O interstitial near the amorphous SiO2/amorphous InGaZnO4 interface, 3.2 Å into the amorphous InGaZnO4 from interface 2, bonded to 2 In + 1 O at charge +1, bonded to 3 In + 1 Zn at charge -2 by TASK (remark: one site in one model; a metastable level in HSE06; the glass itself may hold the carrier; includes a wider rearrangement of the stack; the same calculation in HSE06 missed its lab check) -> (0/-1) charge transition level above the VBM of amorphous InGaZnO4 2.06 eV
vacant O site near the boundary between non-crystalline Al2O3 and non-crystalline InGaZnO4, d_int = 5.1 Å (in a-Al2O3, from interface #1) by TASK (remark: one site in one model; one charge is only metastable; a nearby site is lower; a lower state of another sort isn't counted; a lower structure may be missing; the same calculation in HSE06 missed its lab check) -> (+2/+1) charge transition level above the VBM of amorphous InGaZnO4 2.96 eV, (+2/0) charge transition level above the VBM of amorphous InGaZnO4 2.86 eV
vacant O site near the boundary between non-crystalline HfO2 and non-crystalline InGaZnO4, d_int = 6.3 Å (in a-InGaZnO4, from interface #1) by DFT-r2SCAN (remark: one site in one model; one charge is only metastable; the glass itself may hold the carrier; a nearby site is lower; a lower state of another sort isn't counted; a lower structure may be missing; the same calculation in HSE06 missed its lab check) -> (+2/+1) charge transition level above the VBM of amorphous InGaZnO4 2.20 eV